Simulation summary

NiPdIn2 (Fm-3m) / r²SCAN / ΔE_f -0.31 eV/atom
La3Pt4In2Ge2 (P-3m1) / r²SCAN / ΔE_f -1.04 eV/atom
La4Fe3Al16 (P4/mmm) / r²SCAN / ΔE_f -0.31 eV/atom
MnRhTe (F-43m) / r²SCAN / ΔE_f -0.45 eV/atom
NaAuIn2 (Cmcm) / r²SCAN / ΔE_f -0.38 eV/atom
Cs5HAt4 (I4) / r2SCAN+rVV10 / ΔE_f -1.28 eV/atom
CrRuGa (I4mm) / r²SCAN / ΔE_f -0.17 eV/atom
C13H16O3 (P21) / r2SCAN+rVV10 / ΔE_f -0.26 eV/atom
NiIr2 (P-3m1) / r²SCAN / ΔE_f 0.03 eV/atom
La2ScPt3Ga4 (P-4m2) / r²SCAN / ΔE_f -1.00 eV/atom
HfNiCuAl (P-3m1) / r²SCAN / ΔE_f -0.52 eV/atom
Ta4GeB3 (P63/mmc) / r²SCAN / ΔE_f -0.64 eV/atom
NiPt6Cu (P4/mmm) / r²SCAN / ΔE_f -0.11 eV/atom
CaPd6As4 (P-6m2) / r²SCAN / ΔE_f -0.56 eV/atom
Rb3Pd2Br7 (I4/mmm) / r2SCAN+rVV10 / ΔE_f -1.23 eV/atom
La4NiGa (C2/c) / r²SCAN / ΔE_f -0.31 eV/atom
AgPbF6 (P-1) / r²SCAN / ΔE_f -1.78 eV/atom
C (Fmmm) / r2SCAN+rVV10 / ΔE_f 0.00 eV/atom [experiment: C (diamond, Fd-3m): formation enthalpy = 1.897 kJ/mol, or 0.01966 eV/atom (298.15 K)]
Rb3K3CdBr8 (R-3m) / r2SCAN+rVV10 / ΔE_f -1.78 eV/atom
Zr4GeTe5 (C2/m) / r2SCAN+rVV10 / ΔE_f -1.02 eV/atom
Sc2Zr4Ga3N3 (C2/c) / r²SCAN / ΔE_f -1.31 eV/atom
SrMg4In4 (P42/nmc) / r²SCAN / ΔE_f -0.21 eV/atom
LiTlZrBr6 (P-31c) / r2SCAN+rVV10 / ΔE_f -1.48 eV/atom
Y2ScPt4Ga3 (P-4m2) / r²SCAN / ΔE_f -1.10 eV/atom
AgAlTeSe (I212121) / r2SCAN+rVV10 / ΔE_f -0.54 eV/atom
Zr6CuTe2 (P-62m) / r²SCAN / ΔE_f -0.59 eV/atom
EuIr3Ge7 (R-3c) / r²SCAN / ΔE_f -0.45 eV/atom
BaCrSeO6 (C2) / r²SCAN / ΔE_f -1.83 eV/atom
YMnIrSi2 (I-4m2) / r²SCAN / ΔE_f -0.96 eV/atom
Cs2EuP4O12 (I-4) / r²SCAN / ΔE_f -2.57 eV/atom
Sc6PtSb2 (P-62m) / r²SCAN / ΔE_f -0.93 eV/atom
LiBa3Pu2O9 (Cm) / r²SCAN / ΔE_f -2.96 eV/atom